First-principles data

Q: What does r²SCAN+U give for CeBa2NaF8 (I-4m2, tetragonal)?
A: The mean Bader charge on sodium atoms is 0.93 e, the mean Bader charge on barium atoms is 1.71 e, the mean Bader charge on cerium atoms is 2.35 e and the mean Bader charge on fluorine atoms is -0.84 e.

Task: estimate the DFT-r2SCAN result for Pd2In2Bi (P4/mbm).
Answer: mean Bader charge on palladium atoms -0.62 e, mean Bader charge on indium atoms 0.54 e and mean Bader charge on bismuth atoms 0.15 e

Q: What does r²SCAN+rVV10 give for rock-salt PrAs?
A: The mean Bader charge on praseodymium atoms is 1.68 e and the mean Bader charge on arsenic atoms is -1.68 e.

Task: estimate the DFT-r2SCAN result for Ba2Mg3Ge4 (C2/m).
Answer: mean Bader charge on barium atoms 1.20 e, mean Bader charge on magnesium atoms 1.48 e and mean Bader charge on germanium atoms -1.71 e

Q: What does DFT-r2SCAN give for Ga2Pd2Sm (I4/mmm, tetragonal)?
A: The mean Bader charge on samarium atoms is 1.63 e, the mean Bader charge on palladium atoms is -0.77 e and the mean Bader charge on gallium atoms is -0.04 e.

Task: estimate the r²SCAN+U result for In3CeBr6 (P21/c, monoclinic).
Answer: mean Bader charge on cerium atoms 1.98 e, mean Bader charge on indium atoms 0.76 e and mean Bader charge on bromine atoms -0.71 e

Task: estimate the DFT-r2SCAN result for Mg4NiSn (Immm).
Answer: mean Bader charge on magnesium atoms 1.45 e, mean Bader charge on nickel atoms -2.91 e and mean Bader charge on tin atoms -2.89 e

Task: estimate the DFT-r2SCAN result for Pt2Zr3 (P4/mbm, tetragonal).
Answer: mean Bader charge on zirconium atoms 1.39 e and mean Bader charge on platinum atoms -2.09 e

Q: What does DFT-r2SCAN give for Sr3Si5 (Cmcm, orthorhombic)?
A: The mean Bader charge on strontium atoms is 1.34 e and the mean Bader charge on silicon atoms is -0.80 e.

Q: What does DFT-r2SCAN give for AlPt5Sc2 (Pbam, orthorhombic)?
A: The mean Bader charge on scandium atoms is 1.71 e, the mean Bader charge on platinum atoms is -1.10 e and the mean Bader charge on aluminum atoms is 2.07 e.

Task: estimate the DFT-r2SCAN result for Sr5Zn6 (Cmmm).
Answer: mean Bader charge on strontium atoms 1.25 e and mean Bader charge on zinc atoms -1.05 e

Q: What does DFT-r2SCAN give for CuMgSr (Immm, orthorhombic)?
A: The mean Bader charge on strontium atoms is 1.23 e, the mean Bader charge on magnesium atoms is 0.60 e and the mean Bader charge on copper atoms is -1.84 e.

Q: What does DFT-r2SCAN give for GaNi4Sc (Cmmm, orthorhombic)?
A: The mean Bader charge on scandium atoms is 1.65 e, the mean Bader charge on nickel atoms is -0.44 e and the mean Bader charge on gallium atoms is 0.11 e.

Q: What does r²SCAN+rVV10 give for LiBrO4·3H2O (P63mc)?
A: The mean Bader charge on lithium atoms is 0.91 e, the mean Bader charge on hydrogen atoms is 0.62 e, the mean Bader charge on bromine atoms is 2.80 e and the mean Bader charge on oxygen atoms is -1.06 e.

Task: estimate the r²SCAN+rVV10 result for C4H4N2O2 (Pbca, orthorhombic).
Answer: mean Bader charge on carbon atoms 0.86 e, mean Bader charge on hydrogen atoms 0.38 e, mean Bader charge on oxygen atoms -1.16 e and mean Bader charge on nitrogen atoms -1.32 e

Q: What does DFT-r2SCAN give for Pd9Ti2Te (P4/mmm, tetragonal)?
A: The mean Bader charge on titanium atoms is 1.60 e, the mean Bader charge on palladium atoms is -0.37 e and the mean Bader charge on tellurium atoms is 0.14 e.

Task: estimate the DFT-r2SCAN result for Zn4Ag7Ca3 (C2/m, monoclinic).
Answer: mean Bader charge on calcium atoms 1.42 e, mean Bader charge on silver atoms -0.55 e and mean Bader charge on zinc atoms -0.10 e

Task: estimate the r²SCAN+rVV10 result for HgCd4Se5 (P3m1).
Answer: mean Bader charge on mercury atoms 0.44 e, mean Bader charge on cadmium atoms 0.82 e and mean Bader charge on selenium atoms -0.74 e

Q: What does DFT-r2SCAN give for NiLa2Si2 (C2/m, monoclinic)?
A: The mean Bader charge on lanthanum atoms is 1.38 e, the mean Bader charge on nickel atoms is -0.73 e and the mean Bader charge on silicon atoms is -1.01 e.

Task: estimate the DFT-r2SCAN result for BiAuPd (I4mm, tetragonal).
Answer: mean Bader charge on palladium atoms -0.21 e, mean Bader charge on gold atoms -0.42 e and mean Bader charge on bismuth atoms 0.63 e

Q: What does DFT-r2SCAN give for NaIrIO6 (P312)?
A: The mean Bader charge on sodium atoms is 0.91 e, the mean Bader charge on iridium atoms is 1.88 e, the mean Bader charge on iodine atoms is 3.33 e and the mean Bader charge on oxygen atoms is -1.02 e.

Task: estimate the DFT-r2SCAN result for Au4PdBa8 (R-3m, rhombohedral).
Answer: mean Bader charge on barium atoms 0.94 e, mean Bader charge on palladium atoms -1.63 e and mean Bader charge on gold atoms -1.47 e

Q: What does DFT-r2SCAN give for Sn6Co6Ti (P6/mmm, hexagonal)?
A: The mean Bader charge on titanium atoms is 1.20 e, the mean Bader charge on cobalt atoms is -0.21 e and the mean Bader charge on tin atoms is 0.01 e.

Q: What does r²SCAN+rVV10 give for CuCe2RbTe4 (Cmcm, orthorhombic)?
A: The mean Bader charge on rubidium atoms is 0.79 e, the mean Bader charge on cerium atoms is 1.68 e, the mean Bader charge on copper atoms is 0.19 e and the mean Bader charge on tellurium atoms is -1.09 e.